First-principles data

Within r²SCAN+rVV10, a top Hf atom (originally bonded to 5 O) carrying 1 HCOO (the surface has 1 H on its O atoms) on clean amorphous HfO2 surface (1.19 nm² surface cell) (remark: one patch of a glass that a learned potential made) is found to have a QTAIM charge of the Hf atom of 2.73 e, an overall QTAIM (Bader) charge of the ligands of -0.73 e, an outward displacement of the Hf atom of 0.11 Å, a d_min(Hf–surface) of 2.02 Å and a number of bonds still linking the Hf atom to the surface of 5.